Simulation summary

* Cu3 O4 Y1 [Pm-3n, #223], oxygen self-interstitial (O_i): DFT-r2SCAN binding energy Eb of one inserted O atom -0.82 eV, relaxation volume of one O interstitial 7.7 Å^3, change in total magnetic moment of the cell on adding one O atom 0.49 Bohr magnetons, absolute value of the volume change upon addition of a single oxygen atom 7.7 Å^3
* As14 Hf13 Sc1 [P6_3, #173], oxygen interstitial (O_i): DFT-r2SCAN binding energy Eb of one inserted O atom 2.10 eV, relaxation volume of one O interstitial 10.9 Å^3, change in total magnetic moment of the cell on adding one O atom 0.00 Bohr magnetons
* B2 Cr1 Nb2 [P4/mbm, #127], oxygen interstitial (O_i): DFT-r2SCAN binding energy Eb of one inserted O atom 2.39 eV, relaxation volume of one O interstitial 5.7 Å^3, change in total magnetic moment of the cell on adding one O atom 1.79 Bohr magnetons
* Ba2 Cu3 O6 Y1 [P4/mmm, #123], oxygen self-interstitial (O_i): DFT-r2SCAN binding energy Eb of one inserted O atom 2.80 eV, relaxation volume of one O interstitial -7.2 Å^3, change in total magnetic moment of the cell on adding one O atom 0.00 Bohr magnetons, absolute value of the volume change upon addition of a single oxygen atom 7.2 Å^3
* Nb5 Os2 W1 [P3_121, #152], oxygen interstitial (O_i): DFT-r2SCAN binding energy Eb of one inserted O atom 1.33 eV, relaxation volume of one O interstitial 8.3 Å^3, change in total magnetic moment of the cell on adding one O atom 0.00 Bohr magnetons
* C15 NbCo2 [Fd-3m], interstitial O: DFT-r2SCAN (remark: in a cell of 12 atoms) binding energy Eb of one inserted O atom 1.88 eV, relaxation volume of one O interstitial 9.7 Å^3
* Hf1 Re2 [P6_3/mmc, #194], oxygen interstitial (O_i): DFT-r2SCAN binding energy Eb of one inserted O atom 1.66 eV, relaxation volume of one O interstitial 7.5 Å^3, change in total magnetic moment of the cell on adding one O atom 0.00 Bohr magnetons
* Hf5 Sn3 [P6_3/mcm, #193], oxygen interstitial (O_i): DFT-r2SCAN binding energy Eb of one inserted O atom 5.12 eV, relaxation volume of one O interstitial -5.0 Å^3, change in total magnetic moment of the cell on adding one O atom 0.00 Bohr magnetons
* Ba3TiO5 [P4/ncc], interstitial O: DFT-r2SCAN binding energy Eb of one inserted O atom 0.38 eV, relaxation volume of one O interstitial 3.2 Å^3, change in total magnetic moment of the cell on adding one O atom 0.00 Bohr magnetons
* Sr2Fe2O5 [Ima2], interstitial O: r²SCAN+U (remark: may include the filling of a band) binding energy Eb of one inserted O atom -0.03 eV
* Ba1 Fe8 O24 Sr11 [P4mm, #99], oxygen self-interstitial (O_i): r²SCAN+U (remark: may include the filling of a band) binding energy Eb of one inserted O atom 0.35 eV
* Al3 Nb2 Sb9 Ti13 [P6_3/mcm, #193], oxygen interstitial (O_i): DFT-r2SCAN binding energy Eb of one inserted O atom 2.23 eV, relaxation volume of one O interstitial 14.3 Å^3, change in total magnetic moment of the cell on adding one O atom 0.00 Bohr magnetons
* TiSi (titanium monosilicide) [Cmcm, #63], oxygen interstitial (O_i): DFT-r2SCAN binding energy Eb of one inserted O atom 1.46 eV, relaxation volume of one O interstitial 8.0 Å^3, change in total magnetic moment of the cell on adding one O atom 0.00 Bohr magnetons
* B6 Ti5 [Cmmm, #65], oxygen interstitial (O_i): DFT-r2SCAN binding energy Eb of one inserted O atom 2.75 eV, relaxation volume of one O interstitial 6.3 Å^3, change in total magnetic moment of the cell on adding one O atom 0.00 Bohr magnetons